When rhombohedral V₃MoO₆ (R3, No. 146) is calculated with r2SCAN+U+rVV10, the bulk modulus is 220 GPa.

When rhombohedral Mg₃Ni₃MnO₈ (R3̄m, No. 166) is calculated with r2SCAN+U, the ρ_calc is 4.92 g/cm³ and the decomposition energy (negative if stable) is 7 meV/atom.

We ran r2SCAN meta-GGA on tetragonal ordered Cs₀.₅Li₀.₅Cl (P4/nmm, No. 129) and found that its modulus of rigidity is 8 GPa and its Young's modulus is 22 GPa.

We ran r2SCAN meta-GGA on cubic Sc₆Ga₂O (Fm3̄m, No. 225) and found that its atomic volume is 19 Å³ per atom.